Relaxed structures from a DFT study of the reaction O-ZnCl* + H2O → O-Zn(OH)* + HCl (co-reactant's ligand exchange; following O-H* + ZnCl2 → O-ZnCl* + HCl; the grafted Zn is bonded to one O and one OH of the surface) on hydroxylated rutile SnO2(110), with 4.7 terminal OH and 4.7 bridging OH per nm²

They can include metastable forms and reference structures, such as a clean host or a free molecule. Learned potentials proposed many of the starting structures, and made any amorphous part.

A slab (H24O109Sn48Zn), relaxed in r2SCAN+rVV10 with the first 90 atoms held:
182
Lattice="11.7086 0 0 4.0184 10.9974 0 0 0 32.5" pbc="T T F"
H 0.828 0.143 6.004
H 3.453 1.976 6.006
H 6.062 3.806 6
H 8.692 5.643 6.003
H 11.317 7.475 6.007
H 13.927 9.304 6.001
O 2.922 1.295 6.444
O 5.537 3.125 6.444
O 8.164 4.962 6.444
O 10.786 6.794 6.445
O 13.402 8.622 6.445
O 4.319 10.459 6.444
H 6.565 1.755 6.693
H 9.187 3.588 6.692
H 11.807 5.422 6.694
H 2.718 7.256 6.695
H 5.341 9.089 6.694
H 7.963 10.921 6.693
O 7.095 1.01 7.107
O 9.716 2.843 7.107
O 12.337 4.676 7.109
O 3.249 6.51 7.108
O 5.871 8.343 7.108
O 8.492 10.176 7.108
O 9.669 0.12 8.24
O 12.29 1.953 8.241
O 3.202 3.786 8.242
O 5.824 5.619 8.24
O 8.445 7.452 8.241
O 11.066 9.284 8.242
Sn 2.659 1.777 8.392
Sn 5.279 3.61 8.392
Sn 7.901 5.443 8.391
Sn 10.522 7.275 8.392
Sn 13.143 9.109 8.392
Sn 4.056 10.942 8.392
Sn 8.5 1.793 8.464
Sn 11.122 3.626 8.466
Sn 2.034 5.459 8.466
Sn 4.655 7.292 8.465
Sn 7.277 9.125 8.466
Sn 9.898 10.958 8.466
O 4.719 1.633 8.638
O 7.339 3.466 8.635
O 9.961 5.299 8.638
O 12.582 7.132 8.639
O 3.494 8.965 8.635
O 6.116 10.798 8.637
O 7.262 0.776 9.745
O 9.883 2.609 9.745
O 12.504 4.442 9.746
O 3.417 6.274 9.745
O 6.038 8.107 9.745
O 8.659 9.94 9.746
O 11.658 0.071 10.449
O 2.571 1.904 10.45
O 5.192 3.738 10.449
O 7.813 5.571 10.449
O 10.434 7.403 10.45
O 13.055 9.236 10.45
Sn 1.314 0.911 11.747
O 5.114 1.058 11.712
Sn 3.936 2.744 11.747
O 7.735 2.891 11.712
Sn 6.556 4.577 11.747
O 10.356 4.724 11.713
Sn 9.178 6.41 11.747
O 12.977 6.557 11.713
Sn 11.799 8.243 11.747
O 3.89 8.39 11.713
Sn 14.42 10.076 11.748
O 6.511 10.223 11.714
Sn 7.173 0.905 11.802
Sn 9.794 2.737 11.802
Sn 12.415 4.57 11.802
Sn 3.328 6.403 11.802
Sn 5.949 8.236 11.802
Sn 8.57 10.069 11.803
O 9.226 0.759 11.857
O 11.847 2.592 11.857
O 2.76 4.425 11.858
O 5.381 6.258 11.858
O 8.002 8.091 11.858
O 10.623 9.924 11.857
O 2.657 1.782 13.054
O 5.278 3.615 13.054
O 7.899 5.448 13.054
O 10.52 7.281 13.055
O 13.141 9.114 13.055
O 4.054 10.947 13.054
O 9.744 2.809 13.847
O 12.363 4.641 13.846
O 3.28 6.469 13.843
O 5.904 8.305 13.846
O 7.119 0.972 13.85
O 8.528 10.138 13.852
O 9.643 0.164 15.043
O 12.264 1.997 15.044
O 5.797 5.665 15.047
O 8.421 7.496 15.046
Sn 11.696 0.017 15.099
Sn 2.606 1.847 15.101
Sn 5.228 3.683 15.096
O 3.172 3.827 15.052
Sn 7.852 5.517 15.1
Sn 13.706 5.51 15.147
Sn 4.621 7.345 15.144
Sn 10.474 7.35 15.102
Sn 7.249 9.178 15.148
Sn 13.094 9.187 15.109
O 11.038 9.33 15.063
Sn 5.84 0.012 15.172
O 4.664 1.697 15.184
Sn 8.465 1.844 15.151
O 7.288 3.532 15.188
Sn 11.087 3.677 15.156
O 9.91 5.364 15.187
O 12.532 7.2 15.19
O 3.445 9.027 15.179
O 6.066 10.858 15.189
O 9.833 2.681 16.449
O 12.45 4.527 16.45
O 3.359 6.358 16.44
O 5.985 8.198 16.446
O 7.214 0.85 16.451
O 8.58 10.022 16.476
O 11.627 0.124 17.148
O 5.143 3.796 17.145
O 2.519 1.941 17.162
O 7.766 5.652 17.154
O 10.392 7.472 17.159
O 13.036 9.308 17.172
O 5.061 1.114 18.231
O 7.693 2.95 18.253
O 10.303 4.785 18.265
O 12.937 6.625 18.284
O 3.857 8.445 18.291
Sn 3.903 2.786 18.426
Sn 6.532 4.608 18.422
Sn 9.153 6.456 18.441
Sn 11.776 8.3 18.433
Sn 1.257 0.965 18.452
Sn 7.121 0.976 18.507
Sn 9.749 2.802 18.509
Sn 12.363 4.65 18.509
Sn 3.281 6.465 18.489
Sn 5.912 8.258 18.489
Sn 14.416 10.137 18.473
O 6.446 10.251 18.454
O 11.823 2.655 18.64
O 2.733 4.464 18.642
O 5.352 6.265 18.597
Sn 8.527 10.14 18.552
O 9.191 0.8 18.652
O 7.982 8.13 18.677
O 10.603 9.962 18.65
O 2.689 1.763 19.802
O 5.311 3.569 19.781
O 7.925 5.405 19.787
O 10.56 7.246 19.792
O 13.178 9.072 19.812
O 4.054 10.975 19.791
H 3.263 1.048 20.214
H 5.846 2.817 20.191
H 8.453 4.664 20.208
H 11.09 6.503 20.211
H 13.698 8.33 20.224
O 6.837 1.462 20.447
O 9.492 3.285 20.457
O 12.106 5.118 20.46
O 3.102 6.93 20.46
O 5.613 8.354 20.52
O 8.415 10.771 20.471
H 4.913 7.71 20.744
H 6.227 0.813 20.836
H 8.966 2.606 20.902
H 11.556 4.445 20.886
H 2.624 6.235 20.934
Zn 5.175 10.173 21.098
H 7.931 10.276 21.154
O 6.304 10.604 22.432
H 2.213 0.514 22.739

A slab (H24O109Sn48Zn), relaxed in r2SCAN+rVV10 with the first 90 atoms held:
182
Lattice="11.7086 0 0 4.0184 10.9974 0 0 0 32.5" pbc="T T F"
H 0.828 0.143 6.004
H 3.453 1.976 6.006
H 6.062 3.806 6
H 8.692 5.643 6.003
H 11.317 7.475 6.007
H 13.927 9.304 6.001
O 2.922 1.295 6.444
O 5.537 3.125 6.444
O 8.164 4.962 6.444
O 10.786 6.794 6.445
O 13.402 8.622 6.445
O 4.319 10.459 6.444
H 6.565 1.755 6.693
H 9.187 3.588 6.692
H 11.807 5.422 6.694
H 2.718 7.256 6.695
H 5.341 9.089 6.694
H 7.963 10.921 6.693
O 7.095 1.01 7.107
O 9.716 2.843 7.107
O 12.337 4.676 7.109
O 3.249 6.51 7.108
O 5.871 8.343 7.108
O 8.492 10.176 7.108
O 9.669 0.12 8.24
O 12.29 1.953 8.241
O 3.202 3.786 8.242
O 5.824 5.619 8.24
O 8.445 7.452 8.241
O 11.066 9.284 8.242
Sn 2.659 1.777 8.392
Sn 5.279 3.61 8.392
Sn 7.901 5.443 8.391
Sn 10.522 7.275 8.392
Sn 13.143 9.109 8.392
Sn 4.056 10.942 8.392
Sn 8.5 1.793 8.464
Sn 11.122 3.626 8.466
Sn 2.034 5.459 8.466
Sn 4.655 7.292 8.465
Sn 7.277 9.125 8.466
Sn 9.898 10.958 8.466
O 4.719 1.633 8.638
O 7.339 3.466 8.635
O 9.961 5.299 8.638
O 12.582 7.132 8.639
O 3.494 8.965 8.635
O 6.116 10.798 8.637
O 7.262 0.776 9.745
O 9.883 2.609 9.745
O 12.504 4.442 9.746
O 3.417 6.274 9.745
O 6.038 8.107 9.745
O 8.659 9.94 9.746
O 11.658 0.071 10.449
O 2.571 1.904 10.45
O 5.192 3.738 10.449
O 7.813 5.571 10.449
O 10.434 7.403 10.45
O 13.055 9.236 10.45
Sn 1.314 0.911 11.747
O 5.114 1.058 11.712
Sn 3.936 2.744 11.747
O 7.735 2.891 11.712
Sn 6.556 4.577 11.747
O 10.356 4.724 11.713
Sn 9.178 6.41 11.747
O 12.977 6.557 11.713
Sn 11.799 8.243 11.747
O 3.89 8.39 11.713
Sn 14.42 10.076 11.748
O 6.511 10.223 11.714
Sn 7.173 0.905 11.802
Sn 9.794 2.737 11.802
Sn 12.415 4.57 11.802
Sn 3.328 6.403 11.802
Sn 5.949 8.236 11.802
Sn 8.57 10.069 11.803
O 9.226 0.759 11.857
O 11.847 2.592 11.857
O 2.76 4.425 11.858
O 5.381 6.258 11.858
O 8.002 8.091 11.858
O 10.623 9.924 11.857
O 2.657 1.782 13.054
O 5.278 3.615 13.054
O 7.899 5.448 13.054
O 10.52 7.281 13.055
O 13.141 9.114 13.055
O 4.054 10.947 13.054
O 7.122 0.976 13.848
O 9.743 2.81 13.847
O 12.366 4.643 13.848
O 3.278 6.469 13.848
O 5.901 8.304 13.846
O 8.525 10.139 13.847
O 9.641 0.165 15.043
O 12.264 1.998 15.041
O 5.796 5.663 15.047
O 8.419 7.496 15.046
Sn 11.696 0.019 15.098
Sn 2.605 1.85 15.106
Sn 5.228 3.683 15.1
O 3.173 3.829 15.055
Sn 7.85 5.517 15.1
Sn 4.619 7.343 15.148
Sn 10.473 7.35 15.1
Sn 7.245 9.177 15.146
Sn 13.095 9.185 15.103
O 11.04 9.33 15.054
Sn 5.844 0.013 15.157
O 4.663 1.697 15.189
Sn 8.466 1.846 15.154
O 7.287 3.532 15.189
Sn 11.088 3.678 15.154
O 9.909 5.364 15.189
Sn 13.708 5.512 15.159
O 12.532 7.199 15.188
O 3.445 9.028 15.183
O 6.066 10.86 15.185
O 7.204 0.856 16.45
O 5.985 8.187 16.444
O 9.832 2.684 16.451
O 12.451 4.521 16.452
O 3.365 6.36 16.457
O 8.594 10.022 16.455
O 11.62 0.133 17.143
O 2.514 1.951 17.17
O 5.138 3.804 17.155
O 7.76 5.646 17.155
O 10.392 7.474 17.155
O 13.029 9.303 17.162
O 5.055 1.115 18.268
O 7.686 2.954 18.261
O 10.304 4.784 18.266
O 12.931 6.621 18.266
O 3.865 8.453 18.316
O 6.456 10.263 18.347
Sn 3.895 2.788 18.436
Sn 6.526 4.617 18.431
Sn 9.152 6.454 18.431
Sn 11.775 8.296 18.434
Sn 14.401 10.14 18.449
Sn 1.259 0.949 18.462
Sn 7.118 0.979 18.507
Sn 9.748 2.802 18.511
Sn 12.365 4.646 18.51
Sn 3.28 6.474 18.518
Sn 5.912 8.289 18.489
Sn 8.527 10.135 18.515
O 9.184 0.803 18.641
O 7.986 8.126 18.647
O 10.604 9.964 18.645
O 11.824 2.647 18.651
O 2.734 4.464 18.657
O 5.36 6.29 18.66
O 2.682 1.742 19.811
O 5.305 3.572 19.791
O 7.927 5.411 19.793
O 10.552 7.248 19.791
O 13.178 9.073 19.801
O 4.042 10.952 19.77
H 3.217 1.012 20.232
H 5.836 2.826 20.205
H 8.457 4.666 20.208
H 11.082 6.506 20.21
H 13.7 8.317 20.207
O 6.858 1.458 20.456
O 9.481 3.284 20.458
O 12.11 5.132 20.457
O 3.016 6.947 20.466
O 5.777 8.539 20.53
O 8.331 10.628 20.47
H 6.308 0.784 20.882
H 8.943 2.607 20.895
H 11.587 4.452 20.905
H 2.476 6.274 20.906
H 5.532 7.71 20.963
H 7.97 9.899 20.989
Zn 4.628 9.986 21.279
O 4.614 9.884 23.059
H 4.062 10.549 23.478

A slab (H24O109Sn48Zn), relaxed in r2SCAN+rVV10 with the first 90 atoms held:
182
Lattice="11.7086 0 0 4.0184 10.9974 0 0 0 32.5" pbc="T T F"
H 0.828 0.143 6.003
H 3.453 1.976 6.006
H 6.062 3.806 6
H 8.692 5.643 6.003
H 11.317 7.475 6.007
H 13.927 9.304 6.001
O 2.922 1.295 6.444
O 5.537 3.125 6.444
O 8.164 4.962 6.444
O 10.786 6.794 6.445
O 13.402 8.622 6.445
O 4.319 10.459 6.444
H 6.565 1.755 6.693
H 9.187 3.588 6.692
H 11.807 5.422 6.694
H 2.718 7.256 6.695
H 5.341 9.089 6.694
H 7.963 10.921 6.693
O 7.095 1.01 7.107
O 9.716 2.843 7.107
O 12.337 4.676 7.109
O 3.249 6.51 7.108
O 5.871 8.343 7.108
O 8.492 10.176 7.108
O 9.669 0.12 8.24
O 12.29 1.953 8.241
O 3.202 3.786 8.242
O 5.824 5.618 8.24
O 8.445 7.452 8.241
O 11.066 9.284 8.242
Sn 2.659 1.777 8.392
Sn 5.279 3.61 8.392
Sn 7.901 5.443 8.391
Sn 10.522 7.275 8.392
Sn 13.143 9.109 8.392
Sn 4.056 10.942 8.392
Sn 8.5 1.793 8.464
Sn 11.122 3.626 8.466
Sn 2.034 5.459 8.466
Sn 4.655 7.292 8.465
Sn 7.277 9.125 8.466
Sn 9.898 10.958 8.466
O 4.719 1.633 8.638
O 7.339 3.466 8.635
O 9.961 5.299 8.638
O 12.582 7.132 8.638
O 3.494 8.965 8.635
O 6.116 10.798 8.637
O 7.262 0.776 9.745
O 9.883 2.609 9.745
O 12.504 4.442 9.746
O 3.417 6.274 9.746
O 6.038 8.107 9.745
O 8.659 9.94 9.746
O 11.658 0.071 10.449
O 5.192 3.738 10.449
O 7.813 5.57 10.449
O 2.571 1.904 10.45
O 10.434 7.403 10.45
O 13.056 9.236 10.45
Sn 1.314 0.911 11.747
O 5.114 1.058 11.712
Sn 3.936 2.744 11.747
O 7.735 2.891 11.712
Sn 6.556 4.577 11.747
O 10.356 4.724 11.713
Sn 9.178 6.41 11.747
O 12.977 6.557 11.713
Sn 11.799 8.243 11.747
O 3.89 8.39 11.713
Sn 14.42 10.076 11.748
O 6.511 10.223 11.714
Sn 7.173 0.904 11.802
Sn 9.794 2.737 11.802
Sn 12.415 4.57 11.802
Sn 3.328 6.403 11.802
Sn 5.949 8.236 11.802
Sn 8.57 10.069 11.802
O 9.226 0.759 11.857
O 11.847 2.592 11.857
O 2.76 4.425 11.858
O 5.381 6.258 11.858
O 8.002 8.091 11.858
O 10.623 9.924 11.857
O 2.657 1.782 13.054
O 5.278 3.615 13.054
O 7.899 5.448 13.054
O 10.52 7.28 13.054
O 13.141 9.114 13.054
O 4.054 10.947 13.054
O 9.741 2.811 13.847
O 12.361 4.644 13.846
O 3.277 6.468 13.841
O 5.908 8.293 13.841
O 8.538 10.13 13.848
O 7.126 0.969 13.851
O 9.641 0.166 15.041
O 12.264 2 15.043
O 3.174 3.83 15.041
Sn 11.697 0.018 15.099
Sn 2.61 1.846 15.094
Sn 5.222 3.675 15.112
Sn 7.85 5.512 15.096
Sn 13.708 5.509 15.149
O 5.791 5.657 15.064
Sn 4.616 7.34 15.136
Sn 10.48 7.349 15.101
O 8.423 7.496 15.057
Sn 7.25 9.177 15.131
Sn 13.102 9.189 15.123
O 11.045 9.332 15.073
Sn 5.847 0.013 15.16
O 4.671 1.689 15.17
Sn 8.463 1.842 15.155
O 7.281 3.526 15.192
Sn 11.087 3.677 15.156
O 9.91 5.366 15.19
O 12.537 7.203 15.195
O 3.449 9.026 15.172
O 6.069 10.852 15.171
O 9.819 2.689 16.445
O 3.356 6.367 16.443
O 5.985 8.2 16.427
O 7.198 0.85 16.467
O 12.449 4.535 16.451
O 8.58 10.037 16.465
O 11.638 0.125 17.137
O 2.553 1.928 17.128
O 7.76 5.624 17.146
O 5.124 3.735 17.177
O 10.411 7.483 17.157
O 13.071 9.321 17.197
O 7.683 2.932 18.266
O 10.3 4.793 18.254
O 12.94 6.631 18.305
O 3.886 8.434 18.31
Sn 1.251 1.022 18.43
O 5.065 1.077 18.379
Sn 6.518 4.585 18.415
Sn 9.16 6.444 18.412
Sn 11.8 8.307 18.436
Sn 7.139 0.958 18.528
Sn 3.861 2.755 18.507
Sn 9.737 2.81 18.502
Sn 12.365 4.655 18.512
Sn 3.282 6.466 18.499
Sn 5.926 8.216 18.454
Sn 8.53 10.117 18.521
O 6.459 10.237 18.481
Sn 14.48 10.152 18.532
O 11.783 2.683 18.598
O 2.731 4.489 18.649
O 5.353 6.246 18.588
O 7.99 8.1 18.602
O 9.211 0.799 18.661
O 10.601 9.951 18.71
O 2.595 1.81 19.748
O 5.31 3.578 19.815
O 7.921 5.405 19.772
O 10.549 7.259 19.791
O 13.196 9.08 19.83
O 4.182 10.943 19.79
H 5.838 2.847 20.24
H 8.45 4.67 20.198
H 11.073 6.51 20.206
H 13.715 8.34 20.246
O 6.948 1.469 20.485
O 9.489 3.282 20.46
O 12.059 5.103 20.465
O 3.136 6.969 20.469
O 5.78 8.362 20.526
O 8.166 10.207 20.568
Zn 6.064 10.264 20.696
H 11.458 4.444 20.842
H 4.933 7.955 20.788
H 8.916 2.616 20.869
H 6.484 0.782 20.98
H 2.711 6.267 20.978
H 8.519 9.414 20.991
H 2.29 1.435 21.184
O 1.953 0.807 21.933
H 1.024 1.045 22.046

A slab (H24O109Sn48Zn), relaxed in r2SCAN+rVV10 with the first 90 atoms held:
182
Lattice="11.7086 0 0 4.0184 10.9974 0 0 0 32.5" pbc="T T F"
H 0.828 0.143 6.003
H 3.453 1.976 6.006
H 6.062 3.806 6
H 8.692 5.643 6.003
H 11.317 7.475 6.007
H 13.927 9.304 6.001
O 2.922 1.295 6.444
O 5.537 3.125 6.444
O 8.164 4.962 6.444
O 10.786 6.794 6.445
O 13.402 8.622 6.445
O 4.319 10.459 6.444
H 6.565 1.755 6.693
H 9.187 3.588 6.692
H 11.807 5.422 6.694
H 2.718 7.256 6.695
H 5.341 9.089 6.694
H 7.963 10.921 6.693
O 7.095 1.01 7.107
O 9.716 2.843 7.107
O 12.337 4.676 7.109
O 3.249 6.51 7.108
O 5.871 8.343 7.108
O 8.492 10.176 7.108
O 9.669 0.12 8.24
O 12.29 1.953 8.241
O 3.202 3.786 8.242
O 5.824 5.618 8.24
O 8.445 7.452 8.241
O 11.066 9.284 8.242
Sn 2.659 1.777 8.392
Sn 5.279 3.61 8.392
Sn 7.901 5.443 8.391
Sn 10.522 7.275 8.392
Sn 13.143 9.109 8.392
Sn 4.056 10.942 8.392
Sn 8.5 1.793 8.464
Sn 11.122 3.626 8.466
Sn 2.034 5.459 8.466
Sn 4.655 7.292 8.465
Sn 7.277 9.125 8.466
Sn 9.898 10.958 8.466
O 4.719 1.633 8.638
O 7.339 3.466 8.635
O 9.961 5.299 8.638
O 12.582 7.132 8.638
O 3.494 8.965 8.635
O 6.116 10.798 8.637
O 7.262 0.776 9.745
O 9.883 2.609 9.745
O 12.504 4.442 9.746
O 3.417 6.274 9.746
O 6.038 8.107 9.745
O 8.659 9.94 9.746
O 11.658 0.071 10.449
O 5.192 3.738 10.449
O 7.813 5.57 10.449
O 2.571 1.904 10.45
O 10.434 7.403 10.45
O 13.056 9.236 10.45
Sn 1.314 0.911 11.747
O 5.114 1.058 11.712
Sn 3.936 2.744 11.747
O 7.735 2.891 11.712
Sn 6.556 4.577 11.747
O 10.356 4.724 11.713
Sn 9.178 6.41 11.747
O 12.977 6.557 11.713
Sn 11.799 8.243 11.747
O 3.89 8.39 11.713
Sn 14.42 10.076 11.748
O 6.511 10.223 11.714
Sn 7.173 0.904 11.802
Sn 9.794 2.737 11.802
Sn 12.415 4.57 11.802
Sn 3.328 6.403 11.802
Sn 5.949 8.236 11.802
Sn 8.57 10.069 11.802
O 9.226 0.759 11.857
O 11.847 2.592 11.857
O 2.76 4.425 11.858
O 5.381 6.258 11.858
O 8.002 8.091 11.858
O 10.623 9.924 11.857
O 2.657 1.782 13.054
O 5.278 3.615 13.054
O 7.899 5.448 13.054
O 10.52 7.28 13.054
O 13.141 9.114 13.054
O 4.054 10.947 13.054
O 7.123 0.975 13.846
O 9.746 2.809 13.843
O 5.909 8.29 13.843
O 8.528 10.137 13.843
O 12.38 4.633 13.85
O 3.283 6.451 13.853
O 9.645 0.163 15.047
O 11.039 9.328 15.048
Sn 11.695 0.01 15.104
Sn 2.603 1.842 15.11
O 12.261 1.991 15.057
Sn 5.232 3.677 15.098
Sn 11.092 3.679 15.146
O 3.175 3.826 15.081
Sn 7.857 5.514 15.098
O 5.799 5.66 15.058
Sn 4.618 7.334 15.137
Sn 10.483 7.351 15.112
O 8.424 7.498 15.068
Sn 7.246 9.177 15.132
Sn 13.099 9.177 15.095
Sn 5.846 0.01 15.156
O 4.662 1.693 15.183
Sn 8.47 1.844 15.152
O 7.291 3.531 15.183
O 9.914 5.367 15.187
Sn 13.714 5.512 15.176
O 12.538 7.189 15.164
O 3.454 9.02 15.162
O 6.063 10.851 15.172
O 7.202 0.859 16.443
O 9.832 2.7 16.44
O 5.962 8.202 16.438
O 8.575 10.03 16.448
O 12.444 4.532 16.454
O 3.361 6.405 16.488
O 5.148 3.791 17.148
O 13.065 9.245 17.126
O 11.628 0.062 17.161
O 2.511 1.892 17.173
O 7.781 5.641 17.153
O 10.455 7.461 17.176
O 5.06 1.112 18.263
O 7.686 2.951 18.257
O 10.327 4.778 18.275
Sn 3.895 2.763 18.416
Sn 6.54 4.598 18.42
Sn 9.189 6.446 18.42
O 12.969 6.605 18.358
O 6.448 10.223 18.394
Sn 1.244 0.913 18.489
Sn 7.123 0.967 18.502
Sn 9.75 2.812 18.5
Sn 12.381 4.623 18.509
Sn 5.975 8.235 18.46
Sn 11.82 8.312 18.502
Sn 8.533 10.137 18.506
Sn 14.332 10.15 18.46
O 9.18 0.846 18.582
O 11.823 2.623 18.636
O 2.736 4.421 18.584
O 5.391 6.273 18.631
Sn 3.298 6.435 18.567
O 8.023 8.114 18.622
O 3.907 8.437 18.619
O 10.581 9.965 18.598
O 2.684 1.724 19.808
O 5.303 3.564 19.777
O 7.937 5.418 19.786
O 10.555 7.229 19.817
O 13.1 9.212 19.756
O 4.007 10.954 19.812
H 3.218 0.997 20.229
H 5.829 2.821 20.196
H 8.463 4.674 20.207
H 11.081 6.498 20.24
O 6.868 1.445 20.452
O 9.479 3.285 20.453
O 12.159 5.039 20.477
O 8.343 10.605 20.471
O 3.219 6.373 20.595
O 5.969 8.436 20.589
H 2.528 5.735 20.837
Zn 4.315 9.378 20.806
H 6.33 0.762 20.878
H 8.935 2.606 20.877
H 11.622 4.352 20.897
H 7.915 9.878 20.941
H 5.967 7.557 20.991
H 13.805 8.881 21.152
H 2.964 7.623 21.429
O 14.564 8.591 21.758
